{"formula": "SiGe", "sg": "P3m1", "xc": "MACE-MPA-0 (machine-learned potential)", "formation energy per atom [eV per atom]": 0.0}